* Ni<sub>2</sub>Si [Pnma, no. 62], randomly placed F atoms on Ni sites, Ni-site fraction 9%, overall site fraction 6.2/100: r²SCAN on PBEsol geometries (remark: many defects may have changed form on relaxing) approximate Si share of the projected DOS at the Fermi level 8 %, approximate Ni share of the projected DOS at the Fermi level 91 %, approximate F share of the projected DOS at the Fermi level 1 %
* TiSi2 [Fddd], randomly placed Sn atoms on Si sites, 11.9 per 100 lattice sites, or 18% of the Si sites: r²SCAN on PBEsol geometries approximate Ti share of the projected DOS at the Fermi level 78 %, approximate Si share of the projected DOS at the Fermi level 13 %, approximate Sn share of the projected DOS at the Fermi level 9 %
* HfN [Fm-3m, no. 225], randomly placed Ru atoms on Hf sites, Hf-site fraction 24%, overall site fraction 12.0/100: r²SCAN on PBEsol geometries (remark: not fully relaxed) approximate Hf share of the projected DOS at the Fermi level 48 %, approximate N share of the projected DOS at the Fermi level 14 %, approximate Ru share of the projected DOS at the Fermi level 38 %
* CoSi<sub>2</sub> [Fm-3m, no. 225], randomly placed Ag atoms on Co sites, Co-site fraction 36%, overall site fraction 12.1/100: r²SCAN on PBEsol geometries approximate Co share of the projected DOS at the Fermi level 50 %, approximate Si share of the projected DOS at the Fermi level 35 %, approximate Ag share of the projected DOS at the Fermi level 15 %
* Mo [Im-3m, no. 229], randomly placed Ge atoms on Mo sites, defect-to-lattice-site ratio 12.0:100: r²SCAN on PBEsol geometries approximate Mo share of the projected DOS at the Fermi level 97 %, approximate Ge share of the projected DOS at the Fermi level 3 %
* Rh [Fm-3m], randomly placed Ti atoms on Rh sites, 12.0 per 100 lattice sites: r²SCAN on PBEsol geometries approximate Rh share of the projected DOS at the Fermi level 94 %, approximate Ti share of the projected DOS at the Fermi level 6 %
* NiSi<sub>2</sub> [Fm-3m, no. 225], randomly placed W atoms on Ni sites, Ni-site fraction 17%, overall site fraction 5.8/100: r²SCAN on PBEsol geometries approximate Ni share of the projected DOS at the Fermi level 46 %, approximate Si share of the projected DOS at the Fermi level 29 %, approximate W share of the projected DOS at the Fermi level 25 %
* amorphous Ru<sub>30</sub>W<sub>45</sub>N<sub>25</sub> (a-Ru<sub>30</sub>W<sub>45</sub>N<sub>25</sub>), generated by melt quenching: r²SCAN on PBEsol geometries (remark: a learned potential made the glass) approximate Ru contribution to the projected density of states at the Fermi level 46 %, approximate W contribution to the projected density of states at the Fermi level 50 %, approximate N contribution to the projected density of states at the Fermi level 4 %
* ScSi [Cmcm], antisite disorder, long-range order parameter 0.75, where 1 is ordered and 0 random: r²SCAN on PBEsol geometries (remark: the lattice partly rebuilt itself on relaxing; a cell changed shape, which a film might not allow; not fully relaxed) approximate Sc share of the projected DOS at the Fermi level 88 %, approximate Si share of the projected DOS at the Fermi level 12 %
* Al<sub>3</sub>Ti [I4/mmm, no. 139], antisite disorder, D0₂₂, order parameter η = 0.00, η = 1 for full order and 0 for a random solution, moments initially aligned: DFT (PBEsol) (remark: a cell changed shape, which a film might not allow; relaxed without spin) approximate Ti share of the projected DOS at the Fermi level 83 %, approximate Al share of the projected DOS at the Fermi level 17 %
* W [Im-3m, no. 229], randomly placed Sn atoms on W sites, defect-to-lattice-site ratio 6.0:100: r²SCAN on PBEsol geometries approximate W share of the projected DOS at the Fermi level 97 %, approximate Sn share of the projected DOS at the Fermi level 3 %
* amorphous Ru<sub>35</sub>Ta<sub>65</sub> (a-Ru<sub>35</sub>Ta<sub>65</sub>), generated by melt quenching: r²SCAN on PBEsol geometries (remark: a learned potential made the glass) approximate Ru contribution to the projected density of states at the Fermi level 35 %, approximate Ta contribution to the projected density of states at the Fermi level 65 %
* TiN [Fm-3m, no. 225], randomly placed W atoms on Ti sites, Ti-site fraction 6%, overall site fraction 2.9/100: r²SCAN on PBEsol geometries approximate Ti share of the projected DOS at the Fermi level 83 %, approximate N share of the projected DOS at the Fermi level 11 %, approximate W share of the projected DOS at the Fermi level 5 %
* Al [Fm-3m, no. 225], randomly placed As atoms on Al sites, defect-to-lattice-site ratio 12.0:100: r²SCAN on PBEsol geometries approximate Al share of the projected DOS at the Fermi level 77 %, approximate As share of the projected DOS at the Fermi level 23 %
* Cu [Fm-3m, no. 225], randomly placed Co atoms on Cu sites, 2.9 for every 100 sites of the host lattice, starting from ferromagnetic order: DFT (PBEsol) (remark: a cell was relaxed with other moments than it ended with) approximate Cu share of the projected DOS at the Fermi level 78 %, approximate Co share of the projected DOS at the Fermi level 22 %